DFT results

Q: What does PET-MAD-S 1.6 (machine-learned potential) give for the NaBaAgSnSe4(100) surface [I-4] (t_film = 14.8 Å)?
A: The surface energy is 0.27 J/m2.

Task: estimate the r2SCAN+D3(BJ) result for the K2CdSnS4(100) surface [C2] (t_film = 14.2 Å).
Answer: surface energy 0.36 J/m2

Q: What does r2SCAN+SOC give for the Zn3S2Se(10-10) surface [P31m] (t_film = 5.8 Å) (remark: doubtful: it includes the strain energy of another functional's geometry)?
A: The surface energy is 0.47 J/m2.

Q: What does r2SCAN+SOC give for the (100) surface of YTi2Rh2 [I4/mmm] (8.4 Å film) (remark: doubtful: it includes the strain energy of another functional's geometry)?
A: The surface energy is 1.79 J/m2.

Task: estimate the PBEsol result for the (110) surface of YAg2Al [Fm-3m] (9.5 Å film).
Answer: surface energy 1.23 J/m2

Q: What does EAM (force field) give for the Ta5W2(0001) surface [R-3m] (t_film = 6.5 Å)?
A: The surface energy is 2.72 J/m2.

Task: estimate the LDA result for the BeCu2Br4(100) surface [I-42m] (t_film = 5.6 Å) (remark: doubtful: it includes the strain energy of another functional's geometry).
Answer: surface energy 0.20 J/m2

Task: estimate the HSE06 result for the MnCr2WO8(010) surface [Cmmm] (t_film = 9.6 Å) (remark: not the ground state; doubtful: it includes the strain energy of another functional's geometry).
Answer: surface energy 0.56 J/m2

Task: estimate the r²SCAN result for the (111) surface of RhIn2 [Fm-3m] (3.6 Å film).
Answer: surface energy 0.92 J/m2

Q: What does PBEsol give for the Sc4AsSe4(110) surface [I4/m] (t_film = 12.0 Å)?
A: The surface energy is 0.97 J/m2.

Q: What does HSE03 give for the Pd3Te(110) surface [I-4] (t_film = 14.4 Å) (remark: doubtful: it includes the strain energy of another functional's geometry)?
A: The surface energy is 0.58 J/m2.

Task: estimate the vdW-DF-cx result for the (10-10) surface of Sc3RhAl3Si2 [P-62m] (11.4 Å film) (remark: doubtful: it includes the strain energy of another functional's geometry).
Answer: surface energy 1.82 J/m2